compound  case  theory  result
Hf0.5Zr0.5O2:Ca (Pca2₁, 3.12% cation-site substitution, 1.56% of O sites vacant for charge balance)  epitaxially strained to the (111) plane of the polar phase at +3% biaxial strain, in its own lowest-energy orientation, single Zr16Hf15CaO63 SQS  r²SCAN+rVV10  effective coordination number of Ca 5.9; mean bond length of Ca 2.327 Å; effective coordination number of Hf 6.5; mean bond length of Hf 2.137 Å; effective coordination number of Zr 6.4; mean bond length of Zr 2.152 Å
HfO2:Ca (Pca2₁, 3.12% cation-site substitution, 1.56% of O sites vacant for charge balance)  epitaxially strained to the (111) plane of the polar phase at +1% biaxial strain, in its own lowest-energy orientation, single Hf31CaO63 SQS  r²SCAN+rVV10  effective coordination number of Ca 5.9; mean bond length of Ca 2.303 Å; effective coordination number of Hf 6.6; mean bond length of Hf 2.134 Å; effective coordination number of O 3.4; mean bond length of O 2.136 Å